o-hafnia in Pca2₁, nearest-neighbor Sc_Hf–Si_Hf pair, charge -2, spin 1/2, about C1 symmetry, nucleus: Sc with 7 O at 2.13 to 2.35 Å, part of the defect, 3.25 Å from the atom with the most spin | r2SCAN on HSE06 geometries (remark: not checked against measurements; the electron may be partly the host's own) | nuclear quadrupole coupling constant of ⁴⁵Sc: -9.94 MHz